Calculated properties

At the DFT-PBEsol level, a slab model of the (11-20) surface of CdSiP2 (about 8 Å thick (on the ordered crystal's own axes), with Sb for the outermost P) shows a calculated bandgap of 0.40 eV.

At the PBE+D3(BJ) level, a two-dimensional (2D) nanosheet of ordered GaTe0.5Se0.5 [R3m] (1 layer) shows a ΔH_f of -0.34 eV atom⁻¹.

At the MACE-MPA-0 (machine-learned potential) level, a neutral Mn-site vacancy (VMn) in AlB2-type MnB2 [P6/mmm] (24-atom cell, B-rich) shows an E_form of 0.67 eV.

At the PET-OMat-S (machine-learned potential) level, CoAg [P-6m2] shows a C44 of 32.19 GPa, a ν_H of 0.345, a polycrystalline longitudinal elastic wave velocity v_l of 4.378 km s⁻¹, a transverse wave speed c_T in a polycrystalline solid of 2.131 km s⁻¹ and a Debye temperature from elastic constants of 291.9 K.

At the DFT-PBEsol level, a two-dimensional (2D) nanosheet of ordered Sn0.5Ge0.5Se0.25S1.75 shows an alloy formation energy referenced to the corresponding SnGeSe4 and SnGeS4 sheets of 0.830 meV atom⁻¹.

According to PBEsol+D3(BJ), the (110) surface of chalcopyrite MgSnAs2 [I-42d] (4.3 Å film) has an E_vac − E_CBM of 4.17 eV.

According to DFT-PBEsol, a neutral Ag-on-As antisite in Ag3AsS3 [R3c] (28-atom cell) has a mean outward relaxation of the nearest neighbours around the defect of 0.046 Å and a maximum host-atom displacement Δr_max of 0.431 Å.

According to DFT (r2SCAN), a neutral Co-site vacancy (VCo) in Nb4CoP [P4/mcc] (24-atom cell, from the pure elements) (remark: doubtful: it includes the strain energy of another functional's geometry) has an E_form of 2.52 eV.

At the BLYP level, the (100) surface of Ni2CuSn [Ama2] (4.2 Å film) (remark: doubtful: it includes the strain energy of another functional's geometry) shows a specific surface energy of 0.36 J m-2.

According to LAK, HfW3O8 [C2/m] has an electronic density of states near the Fermi level (within about 0.4 eV) of 0.400 states/eV per atom.

According to PBEsol+U, a Zn atom occupying a Mg lattice site (ZnMg) in MgCr2O4 [I41/amd] (1 in 4) has a total spin moment m_s of the cell of 0.000 Bohr magnetons and a highest spin magnetic moment among all atomic sites of 2.752 Bohr magnetons.

At the LAK level, the (110) surface of TaP [I41md] (8.3 Å film) (remark: doubtful: the gap is so narrow that the bands may be crossed or inverted) shows a calculated direct gap E_g,dir of 0.205 eV.

At the DFT-PBEsol level, a neutral In-on-P antisite in InGaPSb [Pmm2] (32-atom cell) shows a calculated energy gap between occupied and unoccupied states of 0.000 eV.

According to PW91, the (001) surface of wolframite InNbO4 (7.8 Å film) (remark: doubtful: it includes the strain energy of another functional's geometry) has a specific surface energy of 1.26 J m-2.

Measurements on bulk Bi2Te3 (R-3m) find a smallest direct gap of 0.18 eV. At the r²SCAN+D4 level, a two-dimensional (2D) nanosheet of Bi2Te3 [R-3m] (3 layers) shows a calculated direct gap E_g,dir of 0.655 eV.

According to r²SCAN+rVV10, a sheet of Hf3ZrS4Se4 [P3m1] (1 layer) (remark: doubtful: it includes the strain energy of another functional's geometry) has a ΔH_f of -1.64 eV atom⁻¹.

At the PBEsol+D3(BJ) level, a neutral Mg vacancy in MgZnO2 [R-3m] (64-atom cell, from the pure elements) (remark: doubtful: it includes the strain energy of another functional's geometry) shows an E_form of 7.57 eV.

As measured, bulk VO2 (P21/c) has a band gap of 0.6 eV. According to DFT (LDA), the (001) surface of VO2(R) (4.1 Å film) has a calculated bandgap of 0.00 eV.

According to HSEsol, SnPb2S3 [Immm] (remark: doubtful: the step to a band edge, which was taken from another method's bands, may not hold here) has a calculated bandgap of 0.00 eV.

According to PW91, a neutral Li-site vacancy (VLi) in Li2CdPd [Fm-3m] (32-atom cell, from the pure elements) (remark: doubtful: it includes the strain energy of another functional's geometry) has an E_form of 0.92 eV.

According to MACE-MPA-0 (machine-learned potential), a neutral Ti-on-Sc antisite defect (TiSc) in ScTiN2 [R-3m] (28-atom cell, from the pure elements) has an E_form of 0.45 eV.

According to SevenNet-0+D3(BJ) (machine-learned potential), the (001) surface of rutile GeO2 [P42/mnm] (7.2 Å film) has a specific surface energy of 2.27 J m-2.

According to PBE+D3(BJ), Si substituting for Ga (site 3 of 4) in Ga4Se3S [P3m1] (1 in 16) has a cell length a of 3.747 Å, a length of lattice vector c of 15.64 Å, a mean dopant-site bond length (CN = 4) of 2.394 Å and a relative change in mean atomic volume of -0.256 %.

According to DFT (r2SCAN), a Ga atom occupying an In lattice site (GaIn) (site 2 of 6) in In6PAs5 [P3m1] (1 in 24) has a cell length a of 4.283 Å, a length of lattice vector c of 20.96 Å, a mean dopant-site bond length (CN = 4) of 2.478 Å and a relative change in mean atomic volume of -0.910 %.